compound & symmetry & case & theory & remark & result \\
\hline
RuRhAlSi & F-43m & (110) surface, 10.4 Å film & DFT-HSE06 & - & work function φ 4.93 eV \\
IrGeSe & - & thin (001)-oriented layer, ca. 14 Å thick, in the ordered crystal's own setting, outermost Se sites occupied by S & N12 & - & N(E) within ~0.2 eV of E$_F$ 0.248 states/eV per atom \\
BaIrSnGe & P4/nmm & (100) surface, 8.4 Å film & DFT-PBEsol & - & calculated bandgap 0.00 eV \\
RuCuZn$_2$(110) surface & Fm$\bar{3}$m & film thickness 8.3 Å & N12 & doubtful: it includes the strain energy of another functional's geometry & specific surface energy 1.57 J/m^2 \\
W$_3$VS$_5$Se$_3$ & Pm & neutral vacant Se site (site 1 of 3), pure-element reservoirs, 24-atom supercell & optPBE-vdW & doubtful: it includes the strain energy of another functional's geometry & energy of formation 2.60 eV \\
BaNi2Ge & R-3m & (11-20) surface, 8.2 Å film & vdW-DF & doubtful & N(E) within ~0.2 eV of E$_F$ 0.829 states/eV per atom \\
KMgSbCl$_6$ & P312 & - & DFT-PBEsol & doubtful & directionally averaged hole effective mass (harmonic mean) 8.277 m0 \\
Pt3Cu & P4/mmm & (110) surface, 5.8 Å film & r²SCAN+SOC & - & N(E) within ~0.2 eV of E$_F$ 1.222 states/eV per atom \\
Ga$_8$Te$_3$Se$_5$ & P3m1 & - & DFT-HSE06 & - & calculated largest E$_g$ near the Fermi energy 1.231 eV; calculated E$_{LUMO}$ − E$_{HOMO}$ 1.231 eV \\
Ag$_6$InSb & I4/mmm & - & DFT-r2SCAN & - & a-axis lattice constant 5.069 angstrom; c-axis lattice parameter 12.02 angstrom; mass density 9.503 g cm⁻³; mean nearest-neighbour distance 2.883 angstrom; avg. distance from Ag to its 10 NNs 2.947 angstrom \\
Ba$_3$SrAg & Pm$\bar{3}$m & - & TM & - & N(E) within ~0.4 eV of E$_F$ 1.409 states/eV per atom \\
AgF & P6$_3$/mmc & neutral F self-interstitial, 36-atom cell, F-rich growth conditions & PET-MAD-S 1.6 (machine-learned potential) & - & energy of formation -1.38 eV \\